DFT results

r2SCAN+rVV10 gives orthorhombic perovskite TlCaCl₃ an energy of formation of -2.18 eV per atom. DFT (r2SCAN) gives Dy4PbSb3 [Pm-3m] an energy of formation of -1.17 eV per atom.